compound, space group, system, method, remark, result
(11-20)-oriented hexagonal FeNiGe surface, -, 8.0 Å thick film, PET-OMat-S (machine-learned potential), not the ground state, γ_surf 1.24 J/m²
MgYScPd3, I4/mmm, -, DFT (r2SCAN), -, atomic volume 18.5 Å3/atom
(0001)-oriented Ti2Pd2Sn surface, R-3m, 9.5 Å thick film, vdW-DF, -, density of states within about 0.2 eV of the Fermi energy 0.794 states/eV per atom; spin polarization near the Fermi level 14.97 %; maximum site-projected spin moment 0.472 μ_B
A15 Nb3Au, -, -, PBEsol+DMFT, -, largest screened d-shell local moment in the paramagnetic phase 0.204 μ_B; maximum short-time (τ = 0) d-shell moment 1.757 μ_B; m*/m_band 1.163
Ta3In, P4/mmm, -, HISS, -, atomic volume 18.5 Å3/atom
Ge5S2Se2Te, R3m, "neutral S vacancy defect (site 1 of 2), 40-atom simulation cell", hybrid DFT (HSE06), -, mean outward displacement of first-shell atoms from the defect site -0.054 Å; maximum displacement of a host atom from its unrelaxed position 0.284 Å
GaAl3As4, P3m1, "neutral As vacancy (site 4 of 8), 64-atom cell", BEEF-vdW, doubtful, net spin magnetization integrated over the cell 1 μ_B
(1 0 0)-oriented BaLaNiRuO6 surface, I-4, 8.3 Å thick film, hybrid DFT (HSE06), -, calculated Eg 2.10 eV
Sc2Mn3Al, R-3m, "neutral Mn vacancy defect, 24-atom simulation cell, with respect to the elemental phases", DFT (PBEsol), -, ΔEf 2.29 eV
In2AlN3, P-3m1, "(11-20) surface, 9.4 Å film", OFR2, -, WF 4.50 eV
ScBr2I, C2/m, -, r²SCAN+D3(BJ), -, me* 1.27 m_e
MgNbPd6, P4/mmm, "neutral Mg vacancy defect, 32-atom simulation cell, with respect to the elemental phases", DFT (r2SCAN), -, ΔEf 3.34 eV
Mg3TiRh4, P4/mmm, -, DFT (LDA), -, density of states within about 0.4 eV of the Fermi energy 0.426 states/eV per atom
Li2O, Pnma, "(010) surface, 7.7 Å film", optB88-vdW, -, ionization potential (IP) 4.00 eV
PrAlH6, R-3m, "(11-20) surface, 12.6 Å film", HSE03, -, maximum site-projected spin moment 1.890 μ_B
(0 0 1)-oriented Ni4InSn6 surface, I-42m, 9.4 Å thick film, DFT (PBEsol), -, WF 4.44 eV
MoPd8, I4/mmm, -, DFT (PBEsol), -, density of states within about 0.2 eV of the Fermi energy 0.884 states/eV per atom
MgAl2Se4, R-3m, -, r²SCAN+D3(BJ), -, atomic volume 23.8 Å3/atom
Ca3Hg2P4, C2/m, -, hybrid DFT (HSE06), -, heat of formation -0.75 eV/atom
MgSc2Ir, -, "slab cut parallel to the (110) plane, thickness t ≈ 9 Å (ordered-cell indices)", DFT (r2SCAN), -, density of states within about 0.2 eV of the Fermi energy 0.723 states/eV per atom
LaIr2PdAl4, R-3m, "Ni substitutional on Al (13-fold site), substitution level 1/16", DFT (r2SCAN), -, "a-axis lattice constant 4.225 Å; lattice parameter c 27.18 Å; doped-site bond distance d_avg, averaged over the 13 nearest neighbours 2.766 Å; volume change per atom -0.776 %"
wolframite-type scandium tantalate, -, "Te substitutional on Sc, substitution level 1/8", AM05, -, calculated maximum gap around the Fermi energy 2.486 eV; calculated energy of the lowest unoccupied state relative to the highest occupied state 0.509 eV
MnAu7, C2/m, -, DFT (PBEsol), -, a-axis lattice constant 5.751 Å; cell length b 5.750 Å; lattice parameter c 8.571 Å
SnPt3S8, P2/m, "2D sheet, thickness of 2 layers", HSE12s, -, ionization potential (IP) 6.76 eV